Simulation summary

Calculations on B<sub>6</sub>O<sub>16</sub>Si<sub>2</sub>Sr<sub>3</sub> in P-1 with HSE06 yield a theoretical least direct gap of 7.81 eV and a theoretical band gap with spin-orbit coupling of 7.67 eV.
With HSE06, we obtain for CrMg<sub>2</sub>S<sub>8</sub>Sc<sub>3</sub> in R-3m a theoretical least direct gap of 2.79 eV.
Calculations on hafnium diphosphate in Pnnm with HSE06 yield a theoretical least direct gap of 6.79 eV, a theoretical band gap with spin-orbit coupling of 6.75 eV and a theoretical least direct gap with spin-orbit coupling of 6.75 eV.
With HSE06, we obtain for F<sub>9</sub>O<sub>3</sub>V<sub>4</sub> in P1 a theoretical least direct gap of 2.29 eV.